First-principles data

Cl⁻ formation from gas-phase Ga(SiCl3)Cl2⁻ by neutral loss of Ga(SiCl3)Cl
functional: ωB97M-V//ωB97X-D3(BJ)
remark: not checked against measurements
energy change on dissociation at 0 K: 2.68 eV

gaseous TaCl2Br2, name: dibromodichlorotantalum
functional: r2SCAN-D4//ωB97X-D3(BJ)
remark: not checked against measurements
vertical ionization energy: 7.23 eV
IE_ad: 6.88 eV
EA_vert: 1.62 eV
adiabatic electron affinity E_ea: 1.85 eV
anion vertical electron detachment energy (VEDE): 2.24 eV

WO3(C6H4O2)(H2O)²⁻ ion in water solution, distorted octahedral, singlet, ligand bound by 2 phenolic O; ligand, in any protonation state: catecholate
functional: B3LYP-D4/C-PCM with no outer waters
bond distance d(O–H) for the H with the most positive atomic charge: 0.971 Å
ZPE correction: 313.1 kJ/mol
coordination number of W: 6

single ruthenium adatom at an A-type step, with its square microfacet, on Co(0001)
functional: transition-state theory on RPBE
remark: the same calculation in r2SCAN+rVV10 missed its lab check on barriers
adatom jump rate per path on the terrace at 25 °C: 5.4e+10 s⁻¹

thermal ALD of Ru on Ru(10-15) from Ru(acac)3, then H2O, doses: 10 Pa for 2 s then 100 Pa for 10 s, with 5 s purges, acac: acetylacetonate
functional: a mean-field microkinetic model on r2SCAN+rVV10//rev-vdW-DF2 (worse than guessing on published processes)
remark: this model missed its lab check; every site acts as a step edge in the model; the precursor already loosens a ligand as it lands; the model has no sink for the precursor's carbon, so any that stays limits growth
bottom of the ALD process temperature window, scan of 50–400 °C: 150 °C

gas-phase reaction HfPh(NMe2)3 → Hf(NMe2)3 + Ph
functional: PBE0-D3(BJ)
d(Hf-C) to the leaving ligand in the reactant: 2.244 Å
total bond order to the leaving ligand (Wiberg-Mayer analysis): 0.73
relaxed stretching force constant of the bond being broken: 185 N/m
net charge on the dissociating ligand in the undissociated reactant from Bader analysis: -0.63 e
bond snapping energy (electronic, unrelaxed fragments): 400 kJ/mol

Zr2Al in No. 140
functional: r2SCAN meta-GGA
remark: not checked against measurements
open-sheet share of the Fermi surface area: 46 %
closed electron pockets, proportion of FS area: 40 %
contribution of closed hole sheets to the total Fermi surface area: 14 %

a-InGaZnO4 (low density, 5.53 g/cc), O atom (bonded to 3 In and 1 Zn; 3.91 Å from the defect) at an O vacancy (charge +2; the missing O was bonded to 2 In and 1 Ga; nearest metals In at 2.1 Å, In at 2.5 Å, Ga at 2.6 Å, Ga at 3.2 Å and Zn at 3.6 Å)
functional: LAK on r2SCAN geometries
remark: such values missed their lab check; a learned potential made the glass; includes a lasting rearrangement of the glass
oxygen-17 quadrupolar coupling C_Q: 2.04 MHz

third transition state for Ga–P bond cleavage in Ga(OH)2(H2O)-PH2 (GaP cluster model) by H3PO4 in water, 3 further explicit waters, etchant at 1 mol/L, a path on which the metal first binds the new group; at this point: Ga-P breaks
functional: B3LYP-D4/C-PCM
Ga(central)–P(leaving) bond length: 3.182 Å
imaginary frequency magnitude: 43 1/cm

gas-phase reaction GaEt3 + H2S → GaEt2(SH) + C2H6
functional: ωB97M(2)//PBE0-D3(BJ)
remark: not checked against measurements
ΔH_rxn at 298 K: -124.8 kJ/mol

methylated amorphous SiO2 (a model of SiOCH), with 2.8 Si-CH3 and 1.4 OH per nm², reaction O-H* + SiH3(NSi2H6) → O-SiH2(NSi2H6)* + H2, 1.45 nm² cell, gas at 10 Pa
functional: transition-state theory on r2SCAN+rVV10
remark: this method missed its lab check on sticking probabilities; one patch of a glass that a learned potential made; the slab may have a lower form; with estimated vibrations
log₁₀ of the net reaction rate per surface site (s⁻¹) at 150 °C, side reactions ignored: -10.8
log₁₀ of the net reaction rate per surface site (s⁻¹) at 250 °C, side reactions ignored: -9.0
log₁₀ of the net reaction rate per surface site (s⁻¹) at 350 °C, side reactions ignored: -7.8
log₁₀ of the net reaction rate per surface site (s⁻¹) at 450 °C, side reactions ignored: -6.9

amorphous In-Ga-Zn oxide (In:Ga:Zn = 3:1:2), O atom (bonded to 2 In and 1 Ga; 3.36 Å from the defect) at an O vacancy (charge 0; the missing O was bonded to 1 In, 1 Ga and 2 Zn; nearest metals In at 1.4 Å, Zn at 1.8 Å, Zn at 2.6 Å, Ga at 3.0 Å and Ga at 3.6 Å)
functional: LAK on r2SCAN geometries
remark: such values missed their lab check; a learned potential made the glass
oxygen-17 quadrupolar coupling C_Q: 4.74 MHz

Ni(CH3NC(CH3)NCH2)(Me-amd) adsorbed on Ni/Si-terminated NiSi(111), Me-amd: N,N'-dimethylacetamidinate
functional: r2SCAN+rVV10//rev-vdW-DF2
remark: the same calculation in rev-vdW-DF2 missed its lab check
formation energy relative to Ni(s), CH4(g), NH3(g) and H2(g): 5.91 eV

interstitial oxygen in an m-HfO2(001) stack contacted on both sides by Ti3AlC(001) electrodes, located in the electrode at a distance of 4.1 Å from interface #1, areal concentration 7.5×10¹³ cm⁻²
functional: DFT (PBEsol)
remark: one site in one model; not checked against measurements
defect formation energy for electrons exchanged with the electrode Fermi level, with respect to O2 molecules: -4.17 eV

an isolated pair of neutral C and Sb atoms, lowest electronic state found, relative to the separate atoms
functional: scalar-relativistic PBE0
remark: not checked against measurements
pair potential V(r) at r = 0.2 Å: 5873.8 eV
pair potential V(r) at r = 0.25 Å: 3661.9 eV
pair potential V(r) at r = 0.3 Å: 2404.3 eV
pair potential V(r) at r = 0.35 Å: 1661.4 eV
pair potential V(r) at r = 0.4 Å: 1198.7 eV
pair potential V(r) at r = 0.45 Å: 886.2 eV

adlayer of MoCp on Si-terminated Mo3Si(110), supercell area of 1.35 nm²
functional: r2SCAN+rVV10//rev-vdW-DF2
remark: not checked against measurements; at best metastable in rev-vdW-DF2; a forced packing, past saturation
average formation energy per adsorbate with respect to solid Mo, CH4 gas and H2 gas, 5.9 adsorbates/nm²: 7.55 eV

amorphous mixed oxide of indium, gallium and zinc in the atomic proportions 3:1:1, O atom (bonded to 1 Ga and 2 Zn at 1.79 to 1.94 Å) (the lower in coupling of 2 such), quenched, defect-free, sample ID 4
functional: r2SCAN with semicore states
remark: such values missed their lab check; a learned potential made the glass
oxygen-17 quadrupolar coupling C_Q: 4.50 MHz

O_i defect in amorphous In-Ga-Zn oxide, cation ratio In:Ga:Zn = 10:1:1, O_a–O_b peroxo species when q = 0, r(O_a–In) = 2.13, 2.20 Å, r(O_b–In) = 2.14, 2.29, 2.47 Å
functional: HSE06 hybrid DFT
remark: a learned potential made the glass; not checked against measurements, and a related check on crystals missed; a single hole may be bound too weakly; one site in one model
charge-state transition level (0/-1) under the CBM: 0.70 eV
charge-state transition level (-1/-2) under the CBM: 0.80 eV
charge-state transition level (0/-1) referenced to the VBM: 1.41 eV
charge-state transition level (-1/-2) referenced to the VBM: 1.30 eV

wet-etch step in which HF in water breaks the Y-O bond of the Y2O3 cluster model YCl2(H2O)-OY(OH)2(H2O), 3 additional explicit waters, etchant concentration 1 mol/L, via initial coordination of the entering group to the metal
functional: B3LYP-D4/C-PCM
remark: this method missed its lab check; the metal has fewer neighbors than in many solids, so may react far more easily than its film; the metal may hold too few waters; ωB97M-V's barriers on metals are below measured ones; forms with a further bridge, which can be much lower, were left out
ΔG at 25 °C from the lower to the upper of the two points defining the ωB97M-V barrier: 39.0 kJ/mol

gas-phase ion-pair formation e⁻ + MeOH → CH2OH⁺ + H⁻ + e⁻, parent molecule: methanol
functional: r2SCAN-D4//ωB97X-D3(BJ)
remark: not checked against measurements
thermochemical threshold at 0 K: 10.91 eV

the gas-phase dissociative ionization e⁻ + ZnCl(OMe) → ZnCl⁺ + OCH3 + 2 e⁻
functional: r2SCAN-D4//ωB97X-D3(BJ)
remark: not checked against measurements
thermochemical threshold at 0 K: 12.40 eV

TiSi2 in Fddd, interstitial Si, in an open site, not as a dumbbell, lowest such form found, with a the shortest axis and c the longest
functional: RPBE + dilute-defect thermodynamics
remark: not checked against measurements
apparent activation energy of defect formation at 300 °C in the perfectly stoichiometric compound: 2.37 eV
Arrhenius formation energy at 300 °C in Si-rich material (0.2 at.% excess Si): 1.44 eV
Arrhenius formation energy at 300 °C in Ti-rich material (0.2 at.% excess Ti): 3.14 eV

beryllium–aluminum neutral-atom pair in isolation, Φ = V/V_C, with V_C the bare-nucleus Coulomb repulsion, lowest electronic state found
functional: scalar-relativistic r2SCAN
remark: not checked against measurements
interatomic screening function at 0.05 Å separation: 0.717
interatomic screening function at 0.07 Å separation: 0.643
interatomic screening function at 0.1 Å separation: 0.549
interatomic screening function at 0.125 Å separation: 0.483
interatomic screening function at 0.15 Å separation: 0.428
interatomic screening function at 0.2 Å separation: 0.343

clean W(110), ordered monolayer of the carboxylic acid C3H6O2 (R-COOH → RCOO* + ½ H2, R = ethyl), surface density 4.04 molecules per nm², 2 in each cell
functional: optB88-vdW on rev-vdW-DF2 geometries
remark: this kind of calculation missed its lab check; such changes were mostly too negative; noisy by about 0.05 eV
work function change upon coating: -1.87 eV

amorphous mixed oxide of indium, gallium and zinc in the atomic proportions 1:1:4, 12 In atoms, quenched, defect-free, sample ID 3
functional: r2SCAN with semicore states
remark: such values missed their lab check, which had only other elements; a learned potential made the glass
mean absolute ¹¹⁵In quadrupolar coupling constant C_Q over all sites: 233 MHz
site-averaged magnitude of the ¹¹⁵In NMR quadrupolar coupling C_Q (8 sites with 5 O in the first coordination shell): 218 MHz
site-averaged magnitude of the ¹¹⁵In NMR quadrupolar coupling C_Q (4 sites with 6 O in the first coordination shell): 263 MHz

polar orthorhombic (Pca21) HfO2 with Sn on 3.12% of the cation sites, zero pressure, one Hf31SnO64 SQS
functional: DFT-LDA
remark: not checked against measurements
Hill-averaged bulk modulus: 235 GPa
G_H: 120 GPa

Ge (Fd-3m) with B on 1.85% of the Ge sites (8.1×10²⁰ cm⁻³), periodic array of neutral dopants, at the undoped r2SCAN lattice, no spin-orbit coupling, conduction band edge taken at L
functional: TASK on r2SCAN geometries
remark: not checked against measurements
ratio of free-hole concentration to dopant concentration: 1

IrF6* + B* → IrF5* + BF* step on the (111) surface of Ir
functional: optB88-vdW//rev-vdW-DF2
remark: this method puts whole depositions too far uphill
reaction energy at infinite separation of the adsorbed species: -2.81 eV

amorphous In-Ga-Zn oxide (In:Ga:Zn = 2:2:1), O atom (of a hydroxyl; neighbours In at 2.23 Å (which has 6 O), In at 2.25 Å (6 O); H at 0.986 Å; 0.99 Å from the defect) at interstitial H (charge -1; as a hydroxyl; nearest metals Ga at 2.3 Å, In at 2.6 Å, In at 2.7 Å, Ga at 2.7 Å and In at 2.9 Å)
functional: LAK ΔSCF on r2SCAN geometries
remark: a learned potential made the glass; the structure isn't a minimum in HSE06; metals trap two of the electrons, and in HSE06 such forms are almost never as stable as charge +1; without the cell's charged background, about 0.2 eV higher per unit of positive charge
O 1s core-level binding energy shift relative to the O average in the defect-free film: 0.23 eV

baddeleyite-type HfO2, arsenic-on-oxygen substitution (As_O), on O bonded to 3 Hf at 2.08 Å on average, magnetization 0 μB per cell at charge +5 and 1 μB per cell at charge +4, not the lowest-energy form at charge +4
functional: DD-r2SCAN
remark: it has rearranged away from the named sites; one charge is never the lowest (negative U); the host also self-traps holes; such values missed their lab check
vertical photoluminescence energy for hole capture at charge +4: 0.72 eV
Franck-Condon photoionization energy for hole release from charge +5: 4.36 eV

zinc blende Al0.75Sc0.25N co-doped with 8.33% Zn and 8.33% Si on the cation sites, zero pressure, one Al28Sc12Si4Zn4N48 SQS
functional: r2SCAN+rVV10
remark: not checked against measurements
unit-cell parameter a: 4.489 Å

acetic acid adsorbed on bare rutile TiO2(110), coverage 0.87 per nm², reacted: split into C2H3O2 (on Ti) and H (on O), 1 O-H bond opened
functional: rev-vdW-DF2//r2SCAN+rVV10
remark: depends on the slab's thickness; other products may be lower
reactive adsorption energy from the gas (negative if exothermic): -1.99 eV